We ran SCAN+rVV10 on OsTeSe (space group P2/m, monoclinic) and found that its enthalpy of formation is -0.11 eV/atom.
We ran r²SCAN on intermetallic MnAu5 (space group Amm2, orthorhombic) and found that its magnetization M is 0.00 μB/atom.
When InAl3AsSb3 (space group P3m1, trigonal) is calculated with PBEsol, the enthalpy of formation is -0.14 eV/atom.
When LiScPdGe (space group P4/nmm) is calculated with r²SCAN (remark: doubtful), the density of states within about 0.4 eV of the Fermi energy is 0.377 states/eV per atom.
When CoWSb2 (cobalt tungsten antimonide) (space group P63/mmc, hexagonal) is calculated with HSE06, the enthalpy of formation is 0.35 eV/atom.
We ran PET-OMAD-S (machine-learned potential) on K2InYI6 (potassium indium yttrium iodide) (space group R3, rhombohedral) (remark: without LO-TO splitting) and found that its highest optical phonon frequency at Γ is 148 1/cm.
When intermetallic Ta3W13 (space group Amm2, orthorhombic) is calculated with PET-OMAD-S (machine-learned potential), the enthalpy of formation is -0.04 eV/atom.
We ran HSEsol on Mn6Si (manganese silicide) (space group R-3m, rhombohedral) (remark: doubtful: the run may have ended in a false, metastable or unconverged electronic or spin state) and found that its magnetization M is 3.47 μB/atom.
When CaO4 (space group C2/c) is calculated with SevenNet-l3i5 (machine-learned potential) (remark: doubtful: it relaxed to a cell whose proportions differ from the given one's by over 8%), the enthalpy of formation is -1.06 eV/atom.
We ran PET-OMat-S (machine-learned potential) on MgCd3SeTe3 (space group P3m1, trigonal) (-3.6% biaxial strain in the (0001) plane, other dimensions held) and found that its strain energy Es is 25.32 meV per atom and its average in-plane stress (tensile positive) is -3.550 GPa.
We ran HSE06 on SmNiSi (samarium nickel silicide) (space group I41md, tetragonal) and found that its magnetization M is 1.71 μB/atom.
When intermetallic WMoIr2Co4 (space group Amm2, orthorhombic) (+1% biaxial strain in the (001) plane, other dimensions held) is calculated with PBEsol, the magnetization M is 0.19 μB/atom.